Computed values

[PBEsol] Zn2In2O5 in R3m, Se_O (site 5 of 5), 1/20 substitution: calculated largest gap near E_F = 0.310 eV, calculated E_LUMO − E_HOMO = 0.310 eV; vs lab value: Zn2In2O5 (phase not stated): band gap = 2.9 eV (3.6e+20 carriers per cm³)
[RS-DDH] USeO5 in P21/m, P substituting for O (site 1 of 3), 1 in 20: calculated largest gap near E_F = 2.455 eV, calculated E_LUMO − E_HOMO = 2.455 eV, total spin magnetic moment of the cell = 1 μB, highest spin moment of any atom = 0.358 μB
[HSEsol] GdMnGe2O7 in Cmme: calculated largest gap near E_F = 3.522 eV, calculated E_LUMO − E_HOMO = 3.522 eV, highest spin moment of any atom = 6.944 μB
[PBE0-1/3] ordered Ga0.5Al0.5P0.5As0.5 in Pmm2: calculated largest gap near E_F = 3.000 eV, calculated E_LUMO − E_HOMO = 3.000 eV